Relaxed structures from a DFT study of AlI2 adsorbed on Al/Cu-terminated η2-CuAl(001) (axes b < c < a)

They can include metastable forms and reference structures, such as a clean host or a free molecule. Learned potentials proposed many of the starting structures, and made any amorphous part.

A slab (Al61Cu55I2), relaxed in rev-vdW-DF2 with the first 80 atoms held:
118
Lattice="11.861 0 0 -5.7262 10.3872 0 0 0 27.5" pbc="T T F"
Al 3.222 1.439 6
Cu 5.719 1.651 6.026
Al -0.295 3.516 6
Cu 2.202 3.728 6.026
Al 8.048 5.594 6
Cu -1.315 5.806 6.026
Al 4.531 7.671 6
Cu 7.028 7.883 6.026
Al 1.013 9.749 6
Cu 3.511 9.961 6.026
Al 8.217 1.863 6.053
Al 4.699 3.94 6.053
Al 1.182 6.018 6.053
Al -2.335 8.095 6.053
Al 6.008 10.173 6.053
Cu 1.074 1.818 7.314
Cu 9.417 3.895 7.314
Cu 5.9 5.973 7.314
Cu 2.382 8.05 7.314
Cu -1.135 10.128 7.314
Cu 10.333 1.429 7.399
Cu 6.815 3.507 7.399
Cu 3.298 5.584 7.399
Cu -0.219 7.662 7.399
Cu -3.737 9.739 7.399
Al 5.745 1.694 8.638
Al 2.228 3.772 8.638
Al -1.29 5.849 8.638
Al 7.054 7.926 8.638
Al 3.536 10.004 8.638
Al 2.954 0.985 8.86
Al -0.563 3.063 8.86
Al 7.78 5.14 8.86
Al 4.263 7.217 8.86
Al 0.745 9.295 8.86
Al 0.163 0.276 9.083
Al 8.507 2.353 9.083
Al 4.989 4.431 9.083
Al 1.472 6.508 9.083
Al -2.046 8.586 9.083
Cu 7.436 0.541 10.321
Cu 3.919 2.618 10.321
Cu 0.401 4.696 10.321
Cu -3.116 6.773 10.321
Cu 5.227 8.851 10.321
Cu 4.834 0.152 10.406
Cu 1.317 2.229 10.406
Cu -2.201 4.307 10.406
Cu 6.143 6.384 10.406
Cu 2.625 8.462 10.406
Al 9.552 0.107 11.668
Cu 0.189 0.319 11.694
Al 2.686 0.531 11.72
Al 6.035 2.185 11.668
Cu 8.532 2.397 11.694
Al -0.832 2.608 11.72
Al 2.517 4.262 11.668
Cu 5.015 4.474 11.694
Al 7.512 4.686 11.72
Al -1 6.34 11.668
Cu 1.497 6.551 11.694
Al 3.995 6.763 11.72
Al -4.518 8.417 11.668
Cu -2.02 8.629 11.694
Al 0.477 8.841 11.72
Cu 7.404 0.486 12.982
Cu 3.886 2.564 12.982
Cu 0.369 4.641 12.982
Cu -3.148 6.718 12.982
Cu 5.195 8.796 12.982
Cu 4.802 0.097 13.067
Cu 1.284 2.175 13.067
Cu -2.233 4.252 13.067
Cu 6.111 6.33 13.067
Cu 2.593 8.407 13.067
Al 0.214 0.362 14.305
Al 8.557 2.44 14.305
Al 5.04 4.517 14.305
Al 1.523 6.595 14.305
Al -1.995 8.672 14.305
Al 5.787 1.755 14.523
Al 2.261 3.838 14.523
Al -1.248 5.908 14.528
Al 3.568 10.069 14.528
Al 7.066 7.948 14.622
Al -0.535 3.114 14.734
Al 7.825 5.151 14.729
Al 4.251 7.262 14.729
Al 0.776 9.345 14.734
Al 2.984 1.036 14.778
Cu 10.259 1.297 16.043
Cu -0.3 7.533 16.043
Cu 6.719 3.355 16.066
Cu 3.212 5.427 16.066
Cu -2.871 7.199 16.128
Cu 5.482 9.271 16.128
Cu -3.815 9.607 16.146
Cu 7.707 0.983 16.169
Cu 4.154 3.018 16.175
Cu 0.658 5.147 16.169
Al 8.926 3.062 17.117
Al 5.402 5.131 17.135
Al 1.889 7.218 17.117
Cu -0.499 3.27 17.227
Cu 7.87 5.271 17.218
Cu 4.334 7.36 17.218
Cu 0.896 9.451 17.227
Al 0.485 1.032 17.302
Cu 3.014 1.087 17.334
Al 5.498 1.268 17.285
Al 1.973 3.349 17.285
Al -1.527 5.513 17.331
Al -1.539 9.232 17.302
Al 3.356 9.634 17.331
Al 6.794 7.488 17.516
Al -3.96 9.361 18.778
I 0.114 0.556 20.128
I -1.777 8.678 20.128

A slab (Al61Cu55I2), relaxed in rev-vdW-DF2 with the first 80 atoms held:
118
Lattice="11.861 0 0 -5.7262 10.3872 0 0 0 27.5" pbc="T T F"
Al 3.222 1.439 6
Cu 5.719 1.651 6.026
Al -0.295 3.516 6
Cu 2.202 3.728 6.026
Al 8.048 5.594 6
Cu -1.315 5.806 6.026
Al 4.531 7.671 6
Cu 7.028 7.883 6.026
Al 1.013 9.749 6
Cu 3.511 9.961 6.026
Al 8.217 1.863 6.053
Al 4.699 3.94 6.053
Al 1.182 6.018 6.053
Al -2.335 8.095 6.053
Al 6.008 10.173 6.053
Cu 1.074 1.818 7.314
Cu 9.417 3.895 7.314
Cu 5.9 5.973 7.314
Cu 2.382 8.05 7.314
Cu -1.135 10.128 7.314
Cu 10.333 1.429 7.399
Cu 6.815 3.507 7.399
Cu 3.298 5.584 7.399
Cu -0.219 7.662 7.399
Cu -3.737 9.739 7.399
Al 5.745 1.694 8.638
Al 2.228 3.772 8.638
Al -1.29 5.849 8.638
Al 7.054 7.926 8.638
Al 3.536 10.004 8.638
Al 2.954 0.985 8.86
Al -0.563 3.063 8.86
Al 7.78 5.14 8.86
Al 4.263 7.217 8.86
Al 0.745 9.295 8.86
Al 0.163 0.276 9.083
Al 8.507 2.353 9.083
Al 4.989 4.431 9.083
Al 1.472 6.508 9.083
Al -2.046 8.586 9.083
Cu 7.436 0.541 10.321
Cu 3.919 2.618 10.321
Cu 0.401 4.696 10.321
Cu -3.116 6.773 10.321
Cu 5.227 8.851 10.321
Cu 4.834 0.152 10.406
Cu 1.317 2.229 10.406
Cu -2.201 4.307 10.406
Cu 6.143 6.384 10.406
Cu 2.625 8.462 10.406
Al 9.552 0.107 11.668
Cu 0.189 0.319 11.694
Al 2.686 0.531 11.72
Al 6.035 2.185 11.668
Cu 8.532 2.397 11.694
Al -0.832 2.608 11.72
Al 2.517 4.262 11.668
Cu 5.015 4.474 11.694
Al 7.512 4.686 11.72
Al -1 6.34 11.668
Cu 1.497 6.551 11.694
Al 3.995 6.763 11.72
Al -4.518 8.417 11.668
Cu -2.02 8.629 11.694
Al 0.477 8.841 11.72
Cu 7.404 0.486 12.982
Cu 3.886 2.564 12.982
Cu 0.369 4.641 12.982
Cu -3.148 6.718 12.982
Cu 5.195 8.796 12.982
Cu 4.802 0.097 13.067
Cu 1.284 2.175 13.067
Cu -2.233 4.252 13.067
Cu 6.111 6.33 13.067
Cu 2.593 8.407 13.067
Al 0.214 0.362 14.305
Al 8.557 2.44 14.305
Al 5.04 4.517 14.305
Al 1.523 6.595 14.305
Al -1.995 8.672 14.305
Al 2.272 3.834 14.526
Al -1.254 5.909 14.534
Al 7.087 7.996 14.526
Al 5.751 1.734 14.588
Al 3.568 10.028 14.589
Al 2.95 1.042 14.741
Al -0.538 3.109 14.743
Al 7.808 5.185 14.743
Al 4.315 7.241 14.741
Al 0.77 9.337 14.741
Cu 7.69 0.971 16.063
Cu 10.225 1.312 16.079
Cu 6.764 3.356 16.079
Cu 3.222 5.436 16.062
Cu -0.304 7.517 16.079
Cu -3.829 9.601 16.063
Cu 4.19 3.055 16.194
Cu 0.663 5.137 16.162
Cu -2.856 7.216 16.162
Cu 5.479 9.299 16.194
Al 0.573 0.994 17.124
Al 5.419 5.136 17.124
Al 1.914 7.235 17.127
Al -1.623 9.324 17.127
Cu 3.045 1.139 17.235
Cu -0.47 3.22 17.236
Cu 7.873 5.299 17.235
Cu 4.354 7.371 17.235
Cu 0.842 9.459 17.207
Al 2.003 3.386 17.303
Al -1.539 5.428 17.281
Al 6.824 7.544 17.303
Al 8.89 3.004 17.374
Al 5.53 1.386 17.498
Al 3.37 9.668 17.497
Al 7.275 0.268 19.25
I 8.568 2.475 20.053
I 0.795 9.385 21.317

A slab (Al61Cu55I2), relaxed in rev-vdW-DF2 with the first 80 atoms held:
118
Lattice="11.861 0 0 -5.7262 10.3872 0 0 0 27.5" pbc="T T F"
Al 3.222 1.439 6
Cu 5.719 1.651 6.026
Al -0.295 3.516 6
Cu 2.202 3.728 6.026
Al 8.048 5.594 6
Cu -1.315 5.806 6.026
Al 4.531 7.671 6
Cu 7.028 7.883 6.026
Al 1.013 9.749 6
Cu 3.511 9.961 6.026
Al 8.217 1.863 6.053
Al 4.699 3.94 6.053
Al 1.182 6.018 6.053
Al -2.335 8.095 6.053
Al 6.008 10.173 6.053
Cu 1.074 1.818 7.314
Cu 9.417 3.895 7.314
Cu 5.9 5.973 7.314
Cu 2.382 8.05 7.314
Cu -1.135 10.128 7.314
Cu 10.333 1.429 7.399
Cu 6.815 3.507 7.399
Cu 3.298 5.584 7.399
Cu -0.219 7.662 7.399
Cu -3.737 9.739 7.399
Al 5.745 1.694 8.638
Al 2.228 3.772 8.638
Al -1.29 5.849 8.638
Al 7.054 7.926 8.638
Al 3.536 10.004 8.638
Al 2.954 0.985 8.86
Al -0.563 3.063 8.86
Al 7.78 5.14 8.86
Al 4.263 7.217 8.86
Al 0.745 9.295 8.86
Al 0.163 0.276 9.083
Al 8.507 2.353 9.083
Al 4.989 4.431 9.083
Al 1.472 6.508 9.083
Al -2.046 8.586 9.083
Cu 7.436 0.541 10.321
Cu 3.919 2.618 10.321
Cu 0.401 4.696 10.321
Cu -3.116 6.773 10.321
Cu 5.227 8.851 10.321
Cu 4.834 0.152 10.406
Cu 1.317 2.229 10.406
Cu -2.201 4.307 10.406
Cu 6.143 6.384 10.406
Cu 2.625 8.462 10.406
Al 9.552 0.107 11.668
Cu 0.189 0.319 11.694
Al 2.686 0.531 11.72
Al 6.035 2.185 11.668
Cu 8.532 2.397 11.694
Al -0.832 2.608 11.72
Al 2.517 4.262 11.668
Cu 5.015 4.474 11.694
Al 7.512 4.686 11.72
Al -1 6.34 11.668
Cu 1.497 6.551 11.694
Al 3.995 6.763 11.72
Al -4.518 8.417 11.668
Cu -2.02 8.629 11.694
Al 0.477 8.841 11.72
Cu 7.404 0.486 12.982
Cu 3.886 2.564 12.982
Cu 0.369 4.641 12.982
Cu -3.148 6.718 12.982
Cu 5.195 8.796 12.982
Cu 4.802 0.097 13.067
Cu 1.284 2.175 13.067
Cu -2.233 4.252 13.067
Cu 6.111 6.33 13.067
Cu 2.593 8.407 13.067
Al 0.214 0.362 14.305
Al 8.557 2.44 14.305
Al 5.04 4.517 14.305
Al 1.523 6.595 14.305
Al -1.995 8.672 14.305
Al 5.783 1.762 14.519
Al 2.267 3.839 14.536
Al -1.249 5.915 14.519
Al 7.069 7.999 14.55
Al 3.593 10.052 14.55
Al 2.978 1.035 14.741
Al -0.532 3.108 14.741
Al 7.823 5.162 14.723
Al 0.744 9.343 14.723
Al 4.297 7.275 14.767
Cu 10.28 1.285 16.046
Cu -3.837 9.623 16.046
Cu 7.691 0.956 16.137
Cu 6.735 3.357 16.058
Cu 3.224 5.459 16.08
Cu -2.876 7.197 16.138
Cu -0.312 7.519 16.058
Cu 4.185 3.071 16.177
Cu 0.669 5.148 16.177
Cu 5.491 9.297 16.282
Al 8.934 3.014 17.133
Al 5.427 5.161 17.133
Al 1.899 7.244 17.132
Al -1.673 9.279 17.133
Cu 3.062 1.147 17.228
Cu -0.474 3.236 17.228
Cu 7.893 5.241 17.217
Cu 0.779 9.443 17.217
Al 5.524 1.305 17.292
Al 1.991 3.371 17.287
Al -1.524 5.468 17.293
Cu 4.371 7.4 17.301
Al 0.585 0.99 17.412
Al 6.9 7.476 17.424
Al 3.217 9.652 17.424
Al 5.696 9.643 18.912
I 7.273 7.938 20.232
I 3.442 10.204 20.231

A slab (Al61Cu55I2), relaxed in rev-vdW-DF2 with the first 80 atoms held:
118
Lattice="11.861 0 0 -5.7262 10.3872 0 0 0 27.5" pbc="T T F"
Al 3.222 1.439 6
Cu 5.719 1.651 6.026
Al -0.295 3.516 6
Cu 2.202 3.728 6.026
Al 8.048 5.594 6
Cu -1.315 5.806 6.026
Al 4.531 7.671 6
Cu 7.028 7.883 6.026
Al 1.013 9.749 6
Cu 3.511 9.961 6.026
Al 8.217 1.863 6.053
Al 4.699 3.94 6.053
Al 1.182 6.018 6.053
Al -2.335 8.095 6.053
Al 6.008 10.173 6.053
Cu 1.074 1.818 7.314
Cu 9.417 3.895 7.314
Cu 5.9 5.973 7.314
Cu 2.382 8.05 7.314
Cu -1.135 10.128 7.314
Cu 10.333 1.429 7.399
Cu 6.815 3.507 7.399
Cu 3.298 5.584 7.399
Cu -0.219 7.662 7.399
Cu -3.737 9.739 7.399
Al 5.745 1.694 8.638
Al 2.228 3.772 8.638
Al -1.29 5.849 8.638
Al 7.054 7.926 8.638
Al 3.536 10.004 8.638
Al 2.954 0.985 8.86
Al -0.563 3.063 8.86
Al 7.78 5.14 8.86
Al 4.263 7.217 8.86
Al 0.745 9.295 8.86
Al 0.163 0.276 9.083
Al 8.507 2.353 9.083
Al 4.989 4.431 9.083
Al 1.472 6.508 9.083
Al -2.046 8.586 9.083
Cu 7.436 0.541 10.321
Cu 3.919 2.618 10.321
Cu 0.401 4.696 10.321
Cu -3.116 6.773 10.321
Cu 5.227 8.851 10.321
Cu 4.834 0.152 10.406
Cu 1.317 2.229 10.406
Cu -2.201 4.307 10.406
Cu 6.143 6.384 10.406
Cu 2.625 8.462 10.406
Al 9.552 0.107 11.668
Cu 0.189 0.319 11.694
Al 2.686 0.531 11.72
Al 6.035 2.185 11.668
Cu 8.532 2.397 11.694
Al -0.832 2.608 11.72
Al 2.517 4.262 11.668
Cu 5.015 4.474 11.694
Al 7.512 4.686 11.72
Al -1 6.34 11.668
Cu 1.497 6.551 11.694
Al 3.995 6.763 11.72
Al -4.518 8.417 11.668
Cu -2.02 8.629 11.694
Al 0.477 8.841 11.72
Cu 7.404 0.486 12.982
Cu 3.886 2.564 12.982
Cu 0.369 4.641 12.982
Cu -3.148 6.718 12.982
Cu 5.195 8.796 12.982
Cu 4.802 0.097 13.067
Cu 1.284 2.175 13.067
Cu -2.233 4.252 13.067
Cu 6.111 6.33 13.067
Cu 2.593 8.407 13.067
Al 0.214 0.362 14.305
Al 8.557 2.44 14.305
Al 5.04 4.517 14.305
Al 1.523 6.595 14.305
Al -1.995 8.672 14.305
Al 5.8 1.762 14.517
Al 2.286 3.834 14.512
Al 3.571 10.065 14.531
Al -1.278 5.898 14.552
Al 7.067 7.943 14.605
Al -0.534 3.074 14.701
Al 7.811 5.163 14.736
Al 4.258 7.258 14.745
Al 0.773 9.352 14.721
Al 3.001 1.03 14.779
Cu 0.625 5.096 16.04
Cu -0.287 7.535 16.003
Cu -3.849 9.624 16.042
Cu 10.26 1.276 16.061
Cu 6.734 3.362 16.074
Cu 3.172 5.436 16.101
Cu 5.467 9.248 16.144
Cu 7.71 0.975 16.162
Cu 4.166 3.026 16.185
Cu -2.847 7.201 16.152
Al 8.947 3.082 17.126
Al 5.42 5.161 17.111
Cu -0.49 3.233 17.181
Cu 7.911 5.293 17.229
Cu 4.282 7.341 17.245
Cu 0.866 9.426 17.201
Cu 3.016 1.075 17.317
Al 5.506 1.25 17.262
Al 1.958 3.334 17.253
Al -1.579 9.203 17.339
Al 3.305 9.584 17.319
Al 0.481 0.948 17.354
Al 1.757 7.08 17.402
Al -1.42 5.568 17.485
Al 6.807 7.547 17.524
Al -3.702 9.318 18.824
I 0.249 6.338 19.677
I 0.221 0.555 20.105

A slab (Al61Cu55I2), relaxed in rev-vdW-DF2 with the first 80 atoms held:
118
Lattice="11.861 0 0 -5.7262 10.3872 0 0 0 27.5" pbc="T T F"
Al 3.222 1.439 6
Cu 5.719 1.651 6.026
Al -0.295 3.516 6
Cu 2.202 3.728 6.026
Al 8.048 5.594 6
Cu -1.315 5.806 6.026
Al 4.531 7.671 6
Cu 7.028 7.883 6.026
Al 1.013 9.749 6
Cu 3.511 9.961 6.026
Al 8.217 1.863 6.053
Al 4.699 3.94 6.053
Al 1.182 6.018 6.053
Al -2.335 8.095 6.053
Al 6.008 10.173 6.053
Cu 1.074 1.818 7.314
Cu 9.417 3.895 7.314
Cu 5.9 5.973 7.314
Cu 2.382 8.05 7.314
Cu -1.135 10.128 7.314
Cu 10.333 1.429 7.399
Cu 6.815 3.507 7.399
Cu 3.298 5.584 7.399
Cu -0.219 7.662 7.399
Cu -3.737 9.739 7.399
Al 5.745 1.694 8.638
Al 2.228 3.772 8.638
Al -1.29 5.849 8.638
Al 7.054 7.926 8.638
Al 3.536 10.004 8.638
Al 2.954 0.985 8.86
Al -0.563 3.063 8.86
Al 7.78 5.14 8.86
Al 4.263 7.217 8.86
Al 0.745 9.295 8.86
Al 0.163 0.276 9.083
Al 8.507 2.353 9.083
Al 4.989 4.431 9.083
Al 1.472 6.508 9.083
Al -2.046 8.586 9.083
Cu 7.436 0.541 10.321
Cu 3.919 2.618 10.321
Cu 0.401 4.696 10.321
Cu -3.116 6.773 10.321
Cu 5.227 8.851 10.321
Cu 4.834 0.152 10.406
Cu 1.317 2.229 10.406
Cu -2.201 4.307 10.406
Cu 6.143 6.384 10.406
Cu 2.625 8.462 10.406
Al 9.552 0.107 11.668
Cu 0.189 0.319 11.694
Al 2.686 0.531 11.72
Al 6.035 2.185 11.668
Cu 8.532 2.397 11.694
Al -0.832 2.608 11.72
Al 2.517 4.262 11.668
Cu 5.015 4.474 11.694
Al 7.512 4.686 11.72
Al -1 6.34 11.668
Cu 1.497 6.551 11.694
Al 3.995 6.763 11.72
Al -4.518 8.417 11.668
Cu -2.02 8.629 11.694
Al 0.477 8.841 11.72
Cu 7.404 0.486 12.982
Cu 3.886 2.564 12.982
Cu 0.369 4.641 12.982
Cu -3.148 6.718 12.982
Cu 5.195 8.796 12.982
Cu 4.802 0.097 13.067
Cu 1.284 2.175 13.067
Cu -2.233 4.252 13.067
Cu 6.111 6.33 13.067
Cu 2.593 8.407 13.067
Al 0.214 0.362 14.305
Al 8.557 2.44 14.305
Al 5.04 4.517 14.305
Al 1.523 6.595 14.305
Al -1.995 8.672 14.305
Al 5.788 1.772 14.531
Al 2.267 3.837 14.534
Al -1.254 5.922 14.537
Al 7.098 7.965 14.554
Al 3.531 10.032 14.606
Al 7.826 5.178 14.749
Al 4.287 7.249 14.72
Al 0.737 9.357 14.742
Al 2.986 1.041 14.752
Al -0.527 3.115 14.76
Cu 3.217 5.45 16.049
Cu 10.258 1.294 16.079
Cu 6.724 3.388 16.083
Cu -0.291 7.522 16.077
Cu 5.487 9.275 16.07
Cu -3.82 9.609 16.056
Cu 7.7 1.003 16.186
Cu 4.181 3.073 16.189
Cu 0.667 5.147 16.189
Cu -2.871 7.24 16.211
Al 8.93 3.103 17.111
Al 1.939 7.265 17.145
Al -1.606 9.316 17.114
Al 0.576 0.969 17.161
Al 5.418 5.19 17.163
Cu 4.388 7.377 17.191
Cu 0.87 9.46 17.233
Cu 3.046 1.149 17.252
Al 5.524 1.315 17.316
Cu -0.468 3.227 17.263
Al 2 3.393 17.32
Cu 7.858 5.337 17.253
Al -1.521 5.486 17.316
Al 6.846 7.641 17.504
Al 3.363 9.799 17.55
Al 4.364 8.311 19.403
I 6.956 8.71 20.116
I 3.059 7.16 21.247
